Relaxed structures from a DFT study of a free-standing (001) film of 6 cation layers cut from monoclinic (P21/c) HfO2; 2×1 cell, bare, doped with 1 Ta for Hf and 1 N for O per 53 Å² cell

They can include metastable forms, forms that only their symmetry keeps from distorting, and reference structures, such as a clean host or a free molecule. Many lattices were held, and may come from another functional. Learned potentials proposed many of the starting structures, and made any amorphous part.

A film (23 Hf, 1 N, 47 O and 1 Ta atoms), relaxed in r2SCAN+rVV10:
72
Lattice="10.1736 0 0 0 5.1829 0 0 0 29.2" pbc="T T F"
O 4.052 1.498 7.014
O 9.139 1.498 7.016
O 1.269 4.153 7.354
O 6.356 4.154 7.356
Hf 2.828 0.222 7.923
Hf 7.915 0.222 7.925
Hf 0.096 2.753 8.166
Hf 5.183 2.752 8.165
O 1.596 1.53 8.673
O 6.683 1.53 8.674
O 3.606 3.857 9.072
O 8.692 3.858 9.074
O 3.966 1.193 9.579
O 9.053 1.194 9.582
O 0.83 3.502 10.089
O 5.916 3.498 10.091
Hf 2.495 2.353 10.482
Hf 7.581 2.352 10.485
Hf 4.739 4.938 10.867
Hf 9.825 4.938 10.868
O 6.378 0.919 11.25
O 1.289 0.922 11.251
O 3.162 3.854 11.808
O 8.248 3.854 11.81
O 3.621 1.327 12.142
O 8.707 1.327 12.149
O 0.398 4.25 12.75
O 5.483 4.252 12.752
Hf 2.08 0.211 13.091
Hf 7.168 0.209 13.094
Hf 4.292 2.792 13.501
Hf 9.378 2.796 13.507
O 0.881 1.662 13.845
O 5.974 1.666 13.84
O 2.733 3.9 14.457
O 7.82 3.903 14.46
O 3.208 1.241 14.742
O 8.295 1.248 14.759
O 5.053 3.478 15.374
O 10.143 3.491 15.376
Hf 1.652 2.356 15.705
Hf 6.735 2.358 15.704
Hf 3.856 4.935 16.119
Hf 8.96 4.95 16.13
O 0.458 0.912 16.469
O 5.545 0.891 16.452
O 2.312 3.828 17.074
O 7.399 3.83 17.067
O 2.796 1.302 17.363
O 7.854 1.305 17.406
O 4.635 4.246 17.978
O 9.721 4.26 17.986
Hf 6.27 0.21 18.327
Hf 1.241 0.221 18.357
Hf 3.419 2.762 18.743
Hf 8.523 2.81 18.708
O 5.155 1.689 19.118
O 10.171 1.674 19.083
O 1.923 3.904 19.628
O 7.091 3.989 19.643
N 2.305 1.278 20.112
O 7.439 1.309 20.201
O 9.471 3.581 20.548
O 4.325 3.634 20.551
Ta 0.816 2.334 20.931
Hf 5.809 2.38 21.048
Hf 3.058 4.927 21.286
Hf 8.202 4.882 21.252
O 9.913 1.028 21.776
O 4.641 0.98 21.856
O 1.779 3.507 22.126
O 6.981 3.662 22.186

A film (23 Hf, 1 N, 47 O and 1 Ta atoms), relaxed in r2SCAN+rVV10:
72
Lattice="10.1736 0 0 0 5.1829 0 0 0 29.2" pbc="T T F"
O 4.047 1.516 7.011
O 9.132 1.516 7.013
O 1.265 4.171 7.347
O 6.352 4.17 7.35
Hf 2.822 0.241 7.919
Hf 7.909 0.241 7.921
Hf 0.091 2.772 8.161
Hf 5.178 2.77 8.161
O 1.588 1.547 8.67
O 6.676 1.547 8.673
O 3.601 3.876 9.066
O 8.688 3.877 9.07
O 3.959 1.213 9.576
O 9.046 1.214 9.579
O 0.829 3.526 10.08
O 5.913 3.521 10.085
Hf 2.489 2.373 10.478
Hf 7.575 2.372 10.482
Hf 4.734 4.958 10.863
Hf 9.82 4.956 10.863
O 1.279 0.948 11.25
O 6.369 0.943 11.25
O 3.158 3.874 11.801
O 8.243 3.874 11.806
O 3.614 1.346 12.14
O 8.7 1.346 12.147
O 0.4 4.258 12.736
O 5.48 4.269 12.745
Hf 2.074 0.229 13.086
Hf 7.161 0.23 13.093
Hf 4.289 2.811 13.497
Hf 9.371 2.818 13.502
O 5.967 1.682 13.844
O 0.862 1.666 13.852
O 2.731 3.919 14.447
O 7.815 3.924 14.457
O 3.198 1.264 14.74
O 8.289 1.271 14.76
O 5.052 3.503 15.365
O 10.148 3.532 15.356
Hf 1.639 2.375 15.699
Hf 6.731 2.379 15.708
Hf 3.852 4.954 16.111
Hf 8.955 4.972 16.128
O 5.536 0.918 16.456
O 0.432 0.959 16.5
O 2.308 3.842 17.057
O 7.403 3.858 17.066
O 2.777 1.31 17.36
O 7.85 1.33 17.413
O 4.634 4.259 17.96
O 9.737 4.252 17.967
Hf 6.272 0.226 18.329
Hf 1.222 0.244 18.374
Hf 3.42 2.771 18.704
Hf 8.525 2.837 18.724
O 5.136 1.699 19.115
O 10.148 1.66 19.156
O 1.967 3.92 19.614
O 7.036 3.965 19.641
N 2.346 1.266 20.118
O 7.4 1.312 20.171
O 4.345 3.691 20.514
O 9.446 3.678 20.53
Hf 0.773 2.403 20.998
Hf 5.852 2.455 21.02
Ta 3.137 5.016 21.178
Hf 8.216 4.968 21.294
O 4.594 0.992 21.826
O 9.728 1.077 21.867
O 1.946 3.944 22.15
O 6.958 3.687 22.189

A film (23 Hf, 1 N, 47 O and 1 Ta atoms), relaxed in r2SCAN+rVV10:
72
Lattice="10.1736 0 0 0 5.1829 0 0 0 29.3" pbc="T T F"
O 4.073 1.524 6.991
O 9.16 1.524 7
O 1.286 4.181 7.336
O 6.376 4.181 7.344
Hf 2.849 0.248 7.9
Hf 7.937 0.249 7.91
Hf 0.117 2.779 8.149
Hf 5.203 2.775 8.148
O 1.617 1.555 8.653
O 6.706 1.557 8.656
O 3.625 3.882 9.048
O 8.712 3.882 9.061
O 3.988 1.217 9.553
O 9.074 1.218 9.568
O 0.853 3.53 10.07
O 5.93 3.515 10.081
Hf 2.517 2.38 10.458
Hf 7.603 2.378 10.47
Hf 4.762 4.968 10.846
Hf 9.843 4.961 10.853
O 6.407 0.937 11.226
O 1.304 0.954 11.233
O 3.183 3.882 11.783
O 8.267 3.879 11.797
O 3.642 1.356 12.108
O 8.729 1.355 12.141
O 0.422 4.266 12.729
O 5.497 4.297 12.74
Hf 2.1 0.237 13.063
Hf 7.189 0.238 13.082
Hf 4.317 2.819 13.472
Hf 9.395 2.825 13.498
O 0.889 1.674 13.843
O 6.008 1.71 13.805
O 2.753 3.928 14.429
O 7.842 3.932 14.446
O 3.233 1.275 14.69
O 8.312 1.271 14.765
O 5.062 3.486 15.351
O 10.172 3.54 15.362
Hf 1.68 2.394 15.671
Hf 6.746 2.376 15.701
Hf 3.902 4.991 16.074
Hf 8.951 4.958 16.128
O 5.608 0.886 16.414
O 0.426 0.976 16.485
O 7.438 3.829 17.05
O 2.33 3.89 17.039
O 2.804 1.358 17.273
O 7.887 1.293 17.453
O 4.671 4.286 17.911
O 9.75 4.233 18.014
Hf 1.233 0.258 18.274
Hf 6.329 0.171 18.374
Hf 8.565 2.764 18.744
Hf 3.484 2.854 18.658
O 5.113 1.657 19.042
O 0.028 1.601 19.226
N 7.016 3.794 19.65
O 1.873 3.958 19.61
O 2.453 1.372 19.844
O 7.353 1.159 20.33
O 4.205 3.648 20.506
Ta 1.009 2.461 20.932
O 9.455 3.405 20.868
Hf 5.672 2.346 20.99
Hf 7.863 4.573 21.237
Hf 2.923 5.076 21.286
O 4.494 0.974 21.846
O 1.079 0.884 21.885
O 1.977 3.485 22.151
O 6.683 3.502 22.309

A film (23 Hf, 1 N, 47 O and 1 Ta atoms), relaxed in r2SCAN+rVV10:
72
Lattice="10.1736 0 0 0 5.1829 0 0 0 29.2" pbc="T T F"
O 4.06 1.507 7.021
O 9.151 1.504 7.021
O 1.282 4.158 7.356
O 6.366 4.162 7.362
Hf 2.838 0.23 7.929
Hf 7.926 0.23 7.93
Hf 0.109 2.76 8.171
Hf 5.193 2.76 8.172
O 1.603 1.533 8.684
O 6.694 1.539 8.678
O 3.617 3.867 9.079
O 8.704 3.864 9.078
O 3.976 1.204 9.585
O 9.063 1.2 9.588
O 0.846 3.516 10.089
O 5.927 3.507 10.096
Hf 2.505 2.36 10.49
Hf 7.592 2.361 10.489
Hf 4.747 4.947 10.871
Hf 9.835 4.943 10.874
O 1.29 0.94 11.267
O 6.387 0.928 11.252
O 3.172 3.863 11.815
O 8.26 3.861 11.813
O 3.629 1.336 12.146
O 8.718 1.331 12.154
O 0.419 4.236 12.747
O 5.494 4.262 12.752
Hf 2.09 0.216 13.097
Hf 7.175 0.216 13.092
Hf 4.302 2.807 13.509
Hf 9.4 2.792 13.514
O 5.982 1.675 13.841
O 0.875 1.631 13.882
O 2.737 3.908 14.471
O 7.831 3.903 14.456
O 3.224 1.258 14.736
O 8.295 1.246 14.761
O 5.065 3.498 15.371
O 10.152 3.489 15.379
Hf 1.683 2.358 15.731
Hf 6.735 2.37 15.701
Hf 8.948 4.936 16.109
Hf 3.848 4.975 16.134
O 0.422 0.916 16.498
O 5.563 0.906 16.461
O 7.448 3.827 17.073
O 2.287 3.872 17.069
N 2.727 1.291 17.439
O 7.882 1.306 17.419
O 4.68 4.224 17.947
O 9.819 4.244 17.955
Hf 6.282 0.241 18.338
Ta 1.256 0.302 18.281
Hf 3.434 2.825 18.718
Hf 8.56 2.829 18.703
O 0.08 1.616 19.104
O 5.121 1.682 19.131
O 7.097 3.986 19.611
O 1.987 4.129 19.573
O 7.446 1.332 20.142
O 2.358 1.413 20.187
O 9.449 3.625 20.512
O 4.351 3.672 20.543
Hf 5.856 2.442 21.031
Hf 0.763 2.431 21.077
Hf 3.138 5.002 21.273
Hf 8.221 4.955 21.262
O 4.691 1.049 21.864
O 9.778 1.023 21.866
O 1.891 3.724 22.165
O 6.993 3.707 22.179

A film (23 Hf, 1 N, 47 O and 1 Ta atoms), relaxed in r2SCAN+rVV10:
72
Lattice="10.1736 0 0 0 5.1829 0 0 0 29.2" pbc="T T F"
O 4.067 1.502 7.025
O 9.157 1.501 7.024
O 1.287 4.155 7.361
O 6.372 4.158 7.366
Hf 2.843 0.226 7.933
Hf 7.932 0.226 7.933
Hf 0.113 2.756 8.174
Hf 5.199 2.756 8.175
O 1.61 1.531 8.687
O 6.701 1.535 8.681
O 3.622 3.862 9.081
O 8.709 3.86 9.082
O 3.981 1.198 9.59
O 9.07 1.197 9.59
O 0.85 3.511 10.095
O 5.93 3.499 10.102
Hf 2.51 2.358 10.493
Hf 7.598 2.355 10.492
Hf 4.755 4.941 10.876
Hf 9.842 4.942 10.878
O 1.299 0.935 11.27
O 6.396 0.919 11.254
O 3.178 3.857 11.817
O 8.266 3.858 11.817
O 3.636 1.329 12.154
O 8.723 1.331 12.157
O 0.42 4.242 12.756
O 5.498 4.259 12.76
Hf 2.095 0.215 13.103
Hf 7.185 0.211 13.101
Hf 4.312 2.794 13.51
Hf 9.388 2.8 13.515
O 5.999 1.675 13.841
O 0.877 1.645 13.877
O 2.747 3.901 14.463
O 7.837 3.908 14.465
O 8.32 1.249 14.767
O 3.217 1.253 14.757
O 5.072 3.483 15.375
O 10.155 3.498 15.387
Hf 1.66 2.371 15.711
Hf 6.758 2.361 15.713
Hf 3.877 4.932 16.124
Hf 8.979 4.963 16.151
O 5.549 0.904 16.439
O 0.488 0.913 16.536
O 2.305 3.843 17.075
O 7.451 3.839 17.069
O 2.747 1.281 17.383
O 7.86 1.315 17.391
O 4.634 4.266 17.961
O 9.795 4.28 18.013
Hf 6.267 0.241 18.339
Ta 1.248 0.287 18.411
Hf 3.399 2.782 18.747
Hf 8.514 2.832 18.723
O 10.133 1.576 19.059
O 5.123 1.711 19.075
O 1.857 3.966 19.562
O 7.034 3.976 19.611
N 2.281 1.265 19.993
O 7.403 1.315 20.123
O 4.293 3.65 20.504
O 9.386 3.584 20.517
Hf 0.763 2.391 21.021
Hf 5.82 2.445 21.018
Hf 8.195 4.943 21.266
Hf 3.087 4.989 21.265
O 4.651 1.039 21.828
O 9.741 0.989 21.833
O 1.854 3.668 22.145
O 6.942 3.692 22.176

A film (23 Hf, 1 N, 47 O and 1 Ta atoms), relaxed in r2SCAN+rVV10:
72
Lattice="10.1736 0 0 0 5.1829 0 0 0 29.2" pbc="T T F"
O 4.057 1.518 6.992
O 9.146 1.517 6.991
O 1.276 4.173 7.333
O 6.363 4.173 7.328
Hf 2.834 0.243 7.901
Hf 7.921 0.242 7.898
Hf 0.103 2.772 8.143
Hf 5.19 2.773 8.141
O 6.689 1.549 8.647
O 1.602 1.549 8.652
O 3.613 3.879 9.049
O 8.699 3.877 9.046
O 3.972 1.216 9.559
O 9.059 1.213 9.556
O 0.835 3.519 10.07
O 5.926 3.524 10.061
Hf 2.501 2.373 10.462
Hf 7.588 2.374 10.456
Hf 4.744 4.957 10.841
Hf 9.833 4.96 10.844
O 1.299 0.939 11.228
O 6.381 0.945 11.223
O 3.168 3.874 11.784
O 8.257 3.875 11.78
O 3.628 1.346 12.129
O 8.714 1.348 12.119
O 0.401 4.28 12.735
O 5.494 4.268 12.718
Hf 2.089 0.232 13.074
Hf 7.171 0.233 13.063
Hf 4.301 2.817 13.481
Hf 9.386 2.815 13.475
O 0.897 1.693 13.812
O 5.979 1.684 13.819
O 2.744 3.925 14.432
O 7.83 3.929 14.426
O 3.215 1.277 14.748
O 8.304 1.269 14.724
O 5.08 3.526 15.334
O 10.133 3.478 15.359
Hf 1.647 2.373 15.686
Hf 6.752 2.383 15.683
Hf 3.878 4.958 16.098
Hf 8.957 4.968 16.086
O 0.499 0.867 16.411
O 5.544 0.945 16.434
O 7.457 3.835 17.04
O 2.317 3.851 17.026
O 2.728 1.293 17.433
O 7.885 1.314 17.367
O 4.663 4.272 17.922
O 9.798 4.286 17.947
Ta 1.217 0.23 18.343
Hf 6.272 0.276 18.325
Hf 8.536 2.826 18.703
Hf 3.405 2.877 18.739
O 0.074 1.623 19.038
O 5.12 1.72 19.089
O 7.088 4.022 19.574
N 1.914 4.117 19.591
O 2.384 1.446 20.123
O 7.451 1.364 20.083
O 9.409 3.61 20.488
O 4.363 3.707 20.507
Hf 0.822 2.512 21.02
Hf 5.851 2.469 21.008
Hf 3.093 4.997 21.239
Hf 8.237 4.989 21.23
O 9.816 1.034 21.767
O 4.689 1.077 21.801
O 7.001 3.736 22.146
O 1.919 3.709 22.209

A film (23 Hf, 1 N, 47 O and 1 Ta atoms), relaxed in r2SCAN+rVV10:
72
Lattice="10.1736 0 0 0 5.1829 0 0 0 29.2" pbc="T T F"
O 4.046 1.511 7.017
O 9.12 1.525 7.018
O 1.249 4.187 7.346
O 6.357 4.166 7.344
Hf 2.806 0.249 7.922
Hf 7.903 0.245 7.927
Hf 0.08 2.783 8.162
Hf 5.178 2.775 8.155
O 6.658 1.536 8.688
O 1.586 1.569 8.666
O 3.606 3.885 9.05
O 8.679 3.883 9.074
O 3.941 1.218 9.595
O 9.041 1.225 9.586
O 0.822 3.539 10.077
O 5.91 3.528 10.077
Hf 2.474 2.391 10.485
Hf 7.57 2.372 10.494
Hf 4.74 4.961 10.837
Hf 9.817 4.967 10.877
O 1.294 0.947 11.239
O 6.355 0.935 11.267
O 3.175 3.919 11.773
O 8.226 3.881 11.801
O 8.679 1.346 12.151
O 3.617 1.453 12.193
O 0.392 4.266 12.731
O 5.446 4.215 12.753
Hf 2.085 0.232 13.109
Hf 7.14 0.241 13.111
Hf 9.38 2.819 13.504
Ta 4.233 2.884 13.531
O 5.885 1.674 13.841
O 0.846 1.646 13.854
N 2.785 3.884 14.408
O 7.809 3.919 14.438
O 3.239 1.291 14.737
O 8.251 1.258 14.737
O 5.092 3.513 15.304
O 10.128 3.498 15.359
Hf 1.663 2.393 15.687
Hf 6.728 2.356 15.707
Hf 3.831 4.941 16.085
Hf 8.948 4.956 16.118
O 5.532 0.908 16.446
O 0.446 0.914 16.452
O 7.405 3.824 17.049
O 2.304 3.84 17.073
O 2.776 1.307 17.379
O 7.854 1.298 17.396
O 4.664 4.193 17.908
O 9.728 4.241 17.954
Hf 1.196 0.226 18.328
Hf 6.269 0.211 18.324
Hf 3.437 2.803 18.715
Hf 8.525 2.804 18.72
O 5.089 1.634 19.117
O 0.016 1.662 19.112
O 1.97 3.969 19.62
O 7.054 3.966 19.615
O 2.327 1.303 20.123
O 7.413 1.305 20.13
O 4.347 3.641 20.509
O 9.423 3.63 20.528
Hf 0.751 2.408 21.034
Hf 5.835 2.406 21.033
Hf 3.107 4.938 21.271
Hf 8.19 4.939 21.274
O 4.659 1.013 21.849
O 9.752 1.006 21.844
O 1.889 3.66 22.183
O 6.964 3.664 22.181

A film (23 Hf, 1 N, 47 O and 1 Ta atoms), relaxed in r2SCAN+rVV10:
72
Lattice="10.1736 0 0 0 5.1829 0 0 0 29.2" pbc="T T F"
O 4.037 1.507 7.014
O 9.123 1.504 7.023
O 1.257 4.159 7.354
O 6.342 4.161 7.362
Hf 2.815 0.23 7.924
Hf 7.901 0.229 7.933
Hf 0.082 2.763 8.168
Hf 5.17 2.757 8.169
O 1.579 1.535 8.677
O 6.67 1.537 8.683
O 3.594 3.864 9.073
O 8.677 3.862 9.079
O 3.952 1.198 9.575
O 9.04 1.202 9.59
O 0.822 3.521 10.086
O 5.905 3.508 10.096
Hf 2.48 2.363 10.477
Hf 7.573 2.367 10.489
Hf 4.726 4.944 10.869
Hf 9.824 4.954 10.881
O 1.274 0.949 11.269
O 6.36 0.935 11.257
O 3.149 3.86 11.813
O 8.237 3.872 11.818
O 3.614 1.34 12.118
O 8.689 1.342 12.157
O 0.398 4.253 12.752
O 5.462 4.272 12.761
Hf 2.096 0.222 13.112
Hf 7.14 0.225 13.091
Hf 4.257 2.771 13.49
Hf 9.375 2.814 13.503
O 5.976 1.72 13.849
O 0.853 1.654 13.855
O 2.726 3.871 14.462
O 7.8 3.914 14.465
N 3.247 1.182 14.786
O 8.268 1.265 14.77
O 10.145 3.52 15.355
O 5.032 3.596 15.382
Hf 1.671 2.34 15.682
Hf 6.724 2.387 15.698
Ta 3.833 4.982 16.046
Hf 8.95 4.952 16.103
O 5.475 0.914 16.432
O 0.42 0.945 16.488
O 2.359 3.902 16.998
O 7.382 3.868 17.06
O 2.77 1.326 17.411
O 7.808 1.344 17.39
O 4.607 4.313 17.932
O 9.729 4.244 17.952
Hf 6.266 0.246 18.33
Hf 1.174 0.26 18.337
Hf 3.442 2.848 18.7
Hf 8.505 2.834 18.718
O 5.109 1.715 19.092
O 10.154 1.67 19.131
O 1.956 3.981 19.594
O 7.037 3.998 19.621
O 2.305 1.327 20.126
O 7.4 1.333 20.135
O 4.33 3.668 20.51
O 9.41 3.664 20.527
Hf 0.732 2.435 21.036
Hf 5.827 2.445 21.03
Hf 3.092 4.97 21.263
Hf 8.182 4.972 21.281
O 4.648 1.041 21.831
O 9.734 1.041 21.86
O 1.867 3.699 22.172
O 6.953 3.698 22.186

A film (23 Hf, 1 N, 47 O and 1 Ta atoms), relaxed in r2SCAN+rVV10:
72
Lattice="10.1736 0 0 0 5.1829 0 0 0 29.2" pbc="T T F"
O 4.057 1.516 7.032
O 9.13 1.539 7.008
O 1.269 4.183 7.372
O 6.355 4.17 7.357
Hf 2.831 0.246 7.941
Hf 7.91 0.251 7.913
Hf 0.092 2.779 8.173
Hf 5.191 2.772 8.184
O 6.681 1.54 8.69
O 1.594 1.557 8.683
O 3.605 3.875 9.091
O 8.692 3.894 9.08
O 3.958 1.214 9.598
O 9.061 1.222 9.551
O 0.814 3.51 10.115
O 5.926 3.527 10.099
Hf 2.48 2.374 10.49
Hf 7.611 2.377 10.505
Hf 4.748 4.954 10.872
Hf 9.798 4.996 10.856
O 1.311 0.894 11.258
O 6.365 0.961 11.259
O 3.153 3.877 11.824
O 8.246 3.927 11.814
O 3.608 1.346 12.168
N 8.766 1.431 12.176
O 5.497 4.258 12.741
O 0.379 4.184 12.773
Hf 2.082 0.213 13.086
Hf 7.206 0.259 13.066
Ta 9.366 2.785 13.441
Hf 4.31 2.818 13.493
O 0.83 1.688 13.82
O 5.955 1.659 13.867
O 7.875 3.866 14.396
O 2.726 3.898 14.458
O 3.165 1.241 14.748
O 8.306 1.258 14.768
O 10.117 3.444 15.354
O 5.066 3.51 15.363
Hf 6.726 2.349 15.703
Hf 1.641 2.361 15.703
Hf 3.852 4.943 16.114
Hf 8.96 4.93 16.102
O 0.47 0.875 16.443
O 5.525 0.916 16.472
O 7.408 3.833 17.038
O 2.315 3.821 17.06
O 2.775 1.297 17.405
O 7.861 1.296 17.4
O 9.74 4.223 17.947
O 4.649 4.225 17.955
Hf 1.203 0.207 18.34
Hf 6.287 0.212 18.338
Hf 3.448 2.794 18.726
Hf 8.533 2.795 18.716
O 0.023 1.646 19.11
O 5.106 1.642 19.127
O 1.976 3.953 19.626
O 7.063 3.952 19.617
O 2.332 1.289 20.138
O 7.419 1.289 20.134
O 4.346 3.619 20.536
O 9.433 3.619 20.526
Hf 0.756 2.395 21.04
Hf 5.842 2.392 21.044
Hf 3.112 4.925 21.286
Hf 8.2 4.925 21.278
O 9.757 0.994 21.849
O 4.669 0.994 21.859
O 1.886 3.649 22.192
O 6.977 3.651 22.188
